First-principles data

Compound & Symmetry & System & Method & Remark & Result \\
\hline
alpha-quartz silicon dioxide & No. 154 & complex of a missing O atom and a missing Si atom, ground-state structure at each charge state q & DFT-HSE06 & the supercell may bias an open shell's anisotropy; depends on the cell's size; a charge isn't stable at this strain; not checked against measurements & transition level above the valence band top at -2% biaxial strain in the (001) plane (0/-1) 3.642 eV \\
polar orthorhombic hafnia & No. 29 & complex of a Si-on-Hf substitution and a Ta-on-Hf substitution, ground-state structure at each charge state q & DFT-HSE06 & its two charges lie on unlike sites or axes; it may have changed its form; not checked against measurements & transition level above the valence band top at -2% biaxial strain in the (001) plane (+1/-1) 5.051 eV \\
CuAu-type InGaAs$_{2}$ & - & antisite In on the As sublattice, ordered alloy, lowest-energy configuration for each charge state & DFT-HSE06 & the spin is unsure; a charge isn't stable at this strain; not checked against measurements & transition level above the valence band top at -2% biaxial strain in the (001) plane (+2/+1) -0.156 eV; transition level above the valence band top at -1% strain under uniaxial stress along [100] of the tetragonal cell in the most favourable orientation (+2/+1) -0.037 eV \\